With r2SCAN, we obtain for Y₂IrPt₃Al₄ in P-4m2, #115 a Vzz(Y) of 3.07 ×10²¹ V/m² and an yttrium electric field gradient (EFG) asymmetry parameter of 0.31.

Calculations on Hf₂Zr₃Cu₃ in Immm, #71 with r2SCAN yield a Vzz(Hf) of 14.1 ×10²¹ V/m², a hafnium electric field gradient (EFG) asymmetry parameter of 0.18, a magnitude of the Hf quadrupole coupling constant of 1149 MHz and a highest Hf NQR frequency of 245 MHz.

With r2SCAN+rVV10, we obtain for Tl₆TeI₂Cl₂ in C2/m, #12 a Vzz(Cl) of -2.67 ×10²¹ V/m², a chlorine electric field gradient (EFG) asymmetry parameter of 0.25, a magnitude of the Cl quadrupole coupling constant of 5.28 MHz and a highest Cl NQR frequency of 2.67 MHz.

With r2SCAN+rVV10, we obtain for MgH₂P₂O₆·4H₂O in P-1, #2 a Vzz(Mg) of -0.56 ×10²¹ V/m², a magnesium electric field gradient (EFG) asymmetry parameter of 0.60, a magnitude of the Mg quadrupole coupling constant of 2.72 MHz, a highest Mg NQR frequency of 0.767 MHz, a Vzz(P) of 4.28 ×10²¹ V/m² and a phosphorus electric field gradient (EFG) asymmetry parameter of 0.18.

With r2SCAN, we obtain for Nb₁₂VSn₃ in Pmmm, #47 a Vzz(V) of -0.49 ×10²¹ V/m², a vanadium electric field gradient (EFG) asymmetry parameter of 0.54, a magnitude of the V quadrupole coupling constant of 0.620 MHz and a highest V NQR frequency of 0.129 MHz.

With r2SCAN, we obtain for Nb₂MnGa₃ in R-3m, #166 a Vzz(Nb) of 1.56 ×10²¹ V/m², a niobium electric field gradient (EFG) asymmetry parameter of 0.39, a magnitude of the Nb quadrupole coupling constant of 12.0 MHz, a highest Nb NQR frequency of 1.98 MHz, a Vzz(Mn) of 0.94 ×10²¹ V/m² and a manganese electric field gradient (EFG) asymmetry parameter of 0.20.

With r2SCAN+U, we obtain for Ba₂CuMoO₆ in I4/mmm, #139 a Vzz(Ba) of -0.141 ×10²¹ V/m², a barium electric field gradient (EFG) asymmetry parameter of 0.02, a magnitude of the Ba quadrupole coupling constant of 0.805 MHz, a highest Ba NQR frequency of 0.403 MHz, a Vzz(Cu) of -18.9 ×10²¹ V/m² and a copper electric field gradient (EFG) asymmetry parameter of 0.00.

Calculations on Mg₅AuGa₂ in Pbam, #55 with r2SCAN yield a Vzz(Ga) of 5.43 ×10²¹ V/m², a gallium electric field gradient (EFG) asymmetry parameter of 0.44, a magnitude of the Ga quadrupole coupling constant of 22.4 MHz and a highest Ga NQR frequency of 11.6 MHz.

Calculations on CsAu₂PSe₄ in I222, #23 with r2SCAN+rVV10 yield a Vzz(Cs) of 4.08 ×10²¹ V/m², a cesium electric field gradient (EFG) asymmetry parameter of 0.49, a magnitude of the Cs quadrupole coupling constant of 0.339 MHz, a highest Cs NQR frequency of 0.071 MHz, a Vzz(P) of -0.73 ×10²¹ V/m² and a phosphorus electric field gradient (EFG) asymmetry parameter of 0.19.

Calculations on CsTlBe₂F₈ in C2/m, #12 with r2SCAN yield a Vzz(Cs) of -6.30 ×10²¹ V/m², a cesium electric field gradient (EFG) asymmetry parameter of 0.70, a magnitude of the Cs quadrupole coupling constant of 0.523 MHz, a highest Cs NQR frequency of 0.106 MHz, a Vzz(Tl) of -5.05 ×10²¹ V/m² and a thallium electric field gradient (EFG) asymmetry parameter of 0.44.

Calculations on C₁₄H₁₃NO₅ in P-1, #2 with r2SCAN+rVV10 yield a Vzz(N) of -6.47 ×10²¹ V/m², a nitrogen electric field gradient (EFG) asymmetry parameter of 0.11, a magnitude of the N quadrupole coupling constant of 3.20 MHz and a highest N NQR frequency of 2.49 MHz.

Calculations on SrZn₂InGe in I4mm, #107 with r2SCAN yield a Vzz(Sr) of 1.92 ×10²¹ V/m², a strontium electric field gradient (EFG) asymmetry parameter of 0.00, a magnitude of the Sr quadrupole coupling constant of 14.2 MHz, a highest Sr NQR frequency of 2.36 MHz, a Vzz(Zn) of -3.24 ×10²¹ V/m² and a zinc electric field gradient (EFG) asymmetry parameter of 0.31.